SiO$_2$ with an amorphous structure, one Kr atom, at the saddle point of the hop through one cell's limiting aperture, a ring window of 9 Si and 9 O atoms, centered 2.58 Å from the closest atom of the undeformed glass, nearest contact Kr–O 2.84 Å; r²SCAN+rVV10 (remark: a learned potential made the glass); highest harmonic vibrational wavenumber of the guest in the rigid glass: 140 1/cm; 2nd highest harmonic vibrational wavenumber of the guest in the rigid glass: 60 1/cm